Task: estimate the transition-state theory on ωB97M-V//r2SCAN+rVV10 result for the reaction [C6H6O3P]* + HfCl4 → Cl* + [C6H6O3P]HfCl3* at a full inhibitor layer of phenylphosphonic acid (bound by PhPO3H2 + OH* → PC6H5O3* + H* + H2O; 3.3 per nm²) on amorphous HfO2 with 6.7 OH/nm² (1.19 nm² cell, gas at 10 Pa) (remark: not checked against measurements; from a constrained structure, not a true saddle; in the adsorbed product the ligand only bridges to the surface; one patch of a glass that a learned potential made; the product can fall back, so it assumes a further step that takes 1 s; the top may be a constrained point on the way into the layer; the top of the way in, as none of the reaction's own was located; with estimated vibrations).
Answer: log10(r_net / s⁻¹) per site at 150 °C, competing reactions neglected 1.0, log10(r_net / s⁻¹) per site at 250 °C, competing reactions neglected -0.4 and log10(r_net / s⁻¹) per site at 350 °C, competing reactions neglected -2.7

Q: What does transition-state theory on optB88-vdW//r2SCAN+rVV10 give for the reaction Ru(EtCp)2 → C14H17Ru* + H* (by C-H scission; Ru(EtCp)2 = bis(ethylcyclopentadienyl)ruthenium) at a full inhibitor layer of 1,3-diisopropylimidazol-2-ylidene (bound by IiPr → C9H15N2* + ½ H2; 1.9 per nm²) on Ru(0001) (clean surface) (1.57 nm² cell, gas at 10 Pa) (remark: not checked against measurements; assumes that the H is carried off; with estimated vibrations)?
A: The log10(r_net / s⁻¹) per site at 150 °C, competing reactions neglected is -6.6, the log10(r_net / s⁻¹) per site at 250 °C, competing reactions neglected is -5.7 and the log10(r_net / s⁻¹) per site at 350 °C, competing reactions neglected is -5.0.

Q: What does transition-state theory on HSE06-D3(BJ)//r2SCAN+rVV10 give for the reaction [C8H18O3P]* + Mo(CO)6 → [C8H18O3P]Mo(CO)5* + CO at a full inhibitor layer of octylphosphonic acid (bound by OctPO3H2 + OH* → PC8H18O3* + H2O; 4.1 per nm²) on amorphous SiO2 with 4.1 OH/nm² (1.45 nm² cell, gas at 10 Pa) (remark: not checked against measurements; a higher saddle may lie on the way; one patch of a glass that a learned potential made; the slab has a lower form; with estimated vibrations)?
A: The log10(r_net / s⁻¹) per site at 150 °C, competing reactions neglected is -35.0, the log10(r_net / s⁻¹) per site at 250 °C, competing reactions neglected is -28.4 and the log10(r_net / s⁻¹) per site at 350 °C, competing reactions neglected is -23.9.

Q: What does transition-state theory on rev-vdW-DF2//r2SCAN+rVV10 give for the reaction [C2H6N]* + Ru(cymene)(chd) → [C2H6N]Ru(cymene)* + chd (Ru(cymene)(chd) = (1,3-cyclohexadiene)(p-cymene)ruthenium) at a full inhibitor layer of bis(dimethylamino)dimethylsilane (bound by SiMe2(NMe2)2 → SiC4H12N* + C2H6N*; 1.1 per nm²), less one molecule per cell, on bare TiN(100) slab (1.78 nm² cell, gas at 10 Pa) (remark: not checked against measurements; from a constrained structure, not a true saddle; its electronic state is in doubt; the final products' energy is unknown; with estimated vibrations)?
A: The log10(r_net / s⁻¹) per site at 150 °C, competing reactions neglected is -36.5, the log10(r_net / s⁻¹) per site at 250 °C, competing reactions neglected is -30.0 and the log10(r_net / s⁻¹) per site at 350 °C, competing reactions neglected is -25.6.

Task: estimate the transition-state theory on r2SCAN+rVV10 result for the reaction Hf(NMe2)4 → Hf(NMe2)3* + NMe2* (Hf(NMe2)4 = tetrakis(dimethylamido)hafnium) at a full inhibitor layer of CF3C2H4SH (bound by CF3C2H4SH → C3H4SF3* + ½ H2; 6.1 per nm²), less one molecule per cell, on bare W(110) (1.48 nm² cell, gas at 10 Pa) (remark: not checked against measurements; a surface atom is drawn up, over an unknown barrier; from a constrained structure, not a true saddle; the final products' energy is unknown; the reference layer relaxed to a lower form; with estimated vibrations).
Answer: log10(r_net / s⁻¹) per site at 150 °C, competing reactions neglected -58.6, log10(r_net / s⁻¹) per site at 250 °C, competing reactions neglected -48.7 and log10(r_net / s⁻¹) per site at 350 °C, competing reactions neglected -42.0

Task: estimate the transition-state theory on optB88-vdW//r2SCAN+rVV10 result for the reaction C5H7N2* + H2 → IMe + H* at a full inhibitor layer of 1,3-dimethylimidazol-2-ylidene (bound by IMe → C5H7N2* + ½ H2; 3.4 per nm²) on Cu(111) (clean surface) (1.48 nm² cell, gas at 10 Pa) (remark: r2SCAN+rVV10 missed its lab check on layers' densities and losses; a higher saddle may lie on the way; the loss may only thin the layer).
Answer: log10(r_net / s⁻¹) per site at 150 °C, competing reactions neglected -8.4, log10(r_net / s⁻¹) per site at 250 °C, competing reactions neglected -6.2, log10(r_net / s⁻¹) per site at 350 °C, competing reactions neglected -4.7 and log10(r_net / s⁻¹) per site at 450 °C, competing reactions neglected -3.6

Q: What does transition-state theory on HSE06-D3(BJ)//r2SCAN+rVV10 give for the reaction Zr(NMe2)4 → Zr(NMe2)3* + NMe2* (Zr(NMe2)4 = tetrakis(dimethylamido)zirconium) at a full inhibitor layer of aniline (bound by aniline + OH* → C6H6N* + H2O; 2.3 per nm²), less one molecule per cell, on hydroxylated m-ZrO2(-111) surface (4.5 bridging OH/nm²) (1.33 nm² cell, gas at 10 Pa) (remark: not checked against measurements; other bonds change too; the product can fall back, so it assumes a further step that takes 1 s; with estimated vibrations)?
A: The log10(r_net / s⁻¹) per site at 150 °C, competing reactions neglected is 4.2, the log10(r_net / s⁻¹) per site at 250 °C, competing reactions neglected is 3.9 and the log10(r_net / s⁻¹) per site at 350 °C, competing reactions neglected is 0.7.

Q: What does transition-state theory on r2SCAN+rVV10 give for the reaction AlCl3 → AlCl* + Cl* + Cl* at a full inhibitor layer of (dimethylamino)trimethylsilane (bound by SiMe3(NMe2) → SiC5H14N* + ½ H2; 2.0 per nm²) on bare Mo(110) (1.54 nm² cell, gas at 10 Pa) (remark: not checked against measurements; a higher saddle may lie on the way; the inhibitors move aside, over an unknown barrier; with estimated vibrations)?
A: The log10(r_net / s⁻¹) per site at 150 °C, competing reactions neglected is 4.3, the log10(r_net / s⁻¹) per site at 250 °C, competing reactions neglected is 4.3 and the log10(r_net / s⁻¹) per site at 350 °C, competing reactions neglected is 4.1.

Task: estimate the transition-state theory on r2SCAN+rVV10 result for the reaction O-H* + MoO2(acac)2 → O-MoO2(acac)* + Hacac (MoO2(acac)2 = bis(acetylacetonato)dioxomolybdenum) at a full inhibitor layer of (dimethylamino)trimethylsilane (bound by SiMe3(NMe2) + H* → SiC3H9* + C2H7N; 2.7 per nm²) on amorphous Al2O3 with 7.2 OH/nm² (1.11 nm² cell, gas at 10 Pa) (remark: not checked against measurements; from a constrained structure, not a true saddle; one patch of a glass that a learned potential made; the slab has a lower form; the true top may be higher; with estimated vibrations).
Answer: log10(r_net / s⁻¹) per site at 150 °C, competing reactions neglected -9.6, log10(r_net / s⁻¹) per site at 250 °C, competing reactions neglected -8.6 and log10(r_net / s⁻¹) per site at 350 °C, competing reactions neglected -8.0